Calculations on H on O's site in α-Al2O3 (R-3c) (charge -1, H relaxed off the site, like an interstitial beside a vacancy) with hybrid DFT (HSE06) yield an on-site force constant of H (softest direction) of 4.4 eV/Å², an on-site force constant of H (intermediate direction) of 6.5 eV/Å² and an on-site force constant of H (stiffest direction) of 16.5 eV/Å².
With DFT-PBEsol, we obtain for the point defect H_i in α-germanium (charge +1) (remark: the host's gap nearly or wholly closes in this functional; rough, as an atom is too loosely held to be harmonic) an on-site force constant of H (softest direction) of 0.3 eV/Å², an on-site force constant of H (intermediate direction) of 0.3 eV/Å² and an on-site force constant of H (stiffest direction) of 12.7 eV/Å².
Calculations on the point defect H_Sb in aluminium antimonide (AlSb) (F-43m) (charge -2, H relaxed off the site, like an interstitial beside a vacancy) with hybrid DFT (HSE06) (remark: from a small supercell, whose images affect the defect strongly; rough, as an atom is too loosely held to be harmonic) yield an on-site force constant of H (softest direction) of 0.8 eV/Å², an on-site force constant of H (intermediate direction) of 0.8 eV/Å² and an on-site force constant of H (stiffest direction) of 10.2 eV/Å².
With hybrid DFT (HSE06), we obtain for interstitial H in wurtzite ZnO (P63mc) (charge +1) (remark: its small supercell probably lowers the symmetry; rough, as an atom is too loosely held to be harmonic) an on-site force constant of H (softest direction) of 1.2 eV/Å², an on-site force constant of H (intermediate direction) of 1.2 eV/Å² and an on-site force constant of H (stiffest direction) of 52.7 eV/Å².
Calculations on the point defect H_As in zinc blende boron monoarsenide (neutral, H relaxed off the site) with DFT (r2SCAN) yield an on-site force constant of H (softest direction) of 2.7 eV/Å², an on-site force constant of H (intermediate direction) of 2.7 eV/Å² and an on-site force constant of H (stiffest direction) of 24.8 eV/Å².
Calculations on the point defect H_i in diamond cubic elemental silicon (charge -1) with hybrid DFT (HSE06) (remark: from a small supercell, whose images affect the defect strongly) yield an on-site force constant of H (softest direction) of 2.1 eV/Å², an on-site force constant of H (intermediate direction) of 2.1 eV/Å² and an on-site force constant of H (stiffest direction) of 3.8 eV/Å².
Calculations on the point defect H_i in beta-gallia (charge +1) with DFT-PBEsol (remark: rough, as an atom is too loosely held to be harmonic) yield an on-site force constant of H (softest direction) of 4.1 eV/Å², an on-site force constant of H (intermediate direction) of 7.1 eV/Å² and an on-site force constant of H (stiffest direction) of 7.4 eV/Å².
With DFT (r2SCAN), we obtain for the point defect H_i in zinc blende boron nitride (neutral, 1 unpaired electron) an on-site force constant of H (softest direction) of 3.9 eV/Å², an on-site force constant of H (intermediate direction) of 3.9 eV/Å² and an on-site force constant of H (stiffest direction) of 27.1 eV/Å².
With hybrid DFT (HSE06), we obtain for interstitial H in zinc-blende InP (F-43m) (charge +1) (remark: rough, as an atom is too loosely held to be harmonic) an on-site force constant of H (softest direction) of 0.6 eV/Å², an on-site force constant of H (intermediate direction) of 0.6 eV/Å² and an on-site force constant of H (stiffest direction) of 20.7 eV/Å².
Calculations on the point defect H_i in monoclinic hafnium dioxide (charge +1) with hybrid DFT (HSE06) yield an on-site force constant of H (softest direction) of 2.2 eV/Å², an on-site force constant of H (intermediate direction) of 3.3 eV/Å² and an on-site force constant of H (stiffest direction) of 44.3 eV/Å².
With DFT (r2SCAN), we obtain for the point defect H_i in monoclinic zirconium oxide (P21/c) (charge +1) an on-site force constant of H (softest direction) of 2.0 eV/Å², an on-site force constant of H (intermediate direction) of 2.9 eV/Å² and an on-site force constant of H (stiffest direction) of 43.2 eV/Å².
With DFT-PBEsol, we obtain for the point defect H_O in wurtzite beryllium monoxide (charge -1, H relaxed off the site, like an interstitial beside a vacancy) an on-site force constant of H (softest direction) of 7.4 eV/Å², an on-site force constant of H (intermediate direction) of 9.7 eV/Å² and an on-site force constant of H (stiffest direction) of 19.1 eV/Å².
With DFT-PBEsol, we obtain for the point defect H_O in magnesium monoxide (MgO) (Fm-3m) (charge +1) an on-site force constant of H (in any direction) of 3.3 eV/Å².
With DFT-PBEsol, we obtain for the point defect H_i in zinc blende gallium monophosphide (F-43m) (charge -1) an on-site force constant of H (softest direction) of 2.1 eV/Å², an on-site force constant of H (intermediate direction) of 2.1 eV/Å² and an on-site force constant of H (stiffest direction) of 4.9 eV/Å².
Calculations on the point defect H_i in 3C-carborundum (charge -1) with DFT (r2SCAN) yield an on-site force constant of H (in any direction) of 7.2 eV/Å².
With DFT (r2SCAN), we obtain for H on N's site in wurtzite AlN (P63mc) (charge +2) an on-site force constant of H (softest direction) of 2.7 eV/Å², an on-site force constant of H (intermediate direction) of 3.1 eV/Å² and an on-site force constant of H (stiffest direction) of 3.1 eV/Å².